Compound; Symmetry; Functional; Volume [Å³/atom]
O2Sc2Te; I4/mmm, tetragonal; MACE-MPA-0 (machine-learned potential); 16.3